Computed values

We ran HISS on interstitial H near the interface of nitrided SiO2 on 4H-SiC(11-20) (5.5 Å deep in the amorphous SiO2 measured from interface #1, number of bonds: 1 to O for charge +1 e, 1 to Si for charge -1 e) (remark: one site in one model; shallow levels aren't counted; its depth differs with its charge) and found that its equilibrium defect charge at EF − EV = 0, referenced to the 4H-SiC valence band is 1 e and its q(EF = EC), 4H-SiC is -1 e.